formula & case & method & remark & result \\
\hline
InGaZnO₄ in the amorphous phase & Zn atom (neighbours O at 1.93, 1.97, 2.05 and 2.11 Å; H at 1.73 Å; nearest metal In at 3.16 Å; 1.73 Å from the defect) at interstitial H (charge 0; as H on metal; nearest metals Zn at 1.7 Å, Zn at 2.7 Å, Zn at 2.8 Å, Ga at 2.9 Å and Zn at 3.0 Å) & r²SCAN & a learned potential made the glass; this form is never the stable one in HSE06 & net s spin on the atom (in its PAW sphere) 0.000 electrons; net p spin on the atom (in its PAW sphere) 0.008 electrons; net d spin on the atom (in its PAW sphere) 0.083 electrons \\
hydroxylated α-cristobalite SiO₂(101) (single silanols, 4.9 OH/nm²) & In atom (in Cl3HHfInO2; bonded to 2 O, and to 2 O of the surface) of the adsorbed product of the step In-O-H* + HfCl4 → In-O-HfCl3* + HCl (earlier: InMe3 binds at O-H and loses Me as CH4, then H2O replaces the grafted group's Me with OH, releasing CH4 (twice)), coverage 0.61 × 10¹⁴ cm⁻² & r2SCAN ΔSCF on r2SCAN+rVV10 geometries & not checked against measurements; the product may have lower forms & core-level In 3d5/2 binding-energy shift (relative to In bonded to 3 C in gaseous InMe3) 0.96 eV; initial-state part of the In 3d5/2 shift (relative to In bonded to 3 C in gaseous InMe3) 1.38 eV; final-state (screening) part of the In 3d5/2 shift (relative to In bonded to 3 C in gaseous InMe3) -0.42 eV \\